First-principles data

r2SCAN on r2SCAN+rVV10 geometries gives a free-standing (001) film of 2 cation layers cut from α-PbO2-type (Pbcn) TiO2 (indexed on a 4.5 × 5.5 × 4.9 Å cell, bare) (remark: not checked against measurements; the film left that phase as it relaxed, and what it became depends on the search; these methods wrongly put other TiO2 phases below rutile) a ΔE vs. bulk rutile (P42/mnm) of 720.6 meV per cation.